crystal	space group	system	theory	remark	result
TiMo2RuN4	#164	O on the N site (ON) (next to 3 Mo and 3 Ti), 1 out of 16	r2SCAN+SOC	doubtful: the cells may differ in a second way, such as a distortion that only some of them made, so their differences needn't come from the stated change	DOS within ~0.4 eV of E_F 0.574 states/eV per atom
Sr2Pt6BP	R-3m	neutral Sr vacancy, 30-atom cell	AM05	-	DOS within ~0.4 eV of E_F 0.345 states/eV per atom
Ti2Cl3I3	#38	Pb on the Ti site (PbTi), 1 out of 8	rVV10	-	DOS within ~0.4 eV of E_F 0.718 states/eV per atom; near-E_F spin polarization 26.65 %; cell spin magnetic moment 1.993 μB; largest single-site spin moment (m_max) 0.848 μB
InSn3	#139	Pb on the In site (PbIn), 1 out of 8	GAM	doubtful	DOS within ~0.4 eV of E_F 0.504 states/eV per atom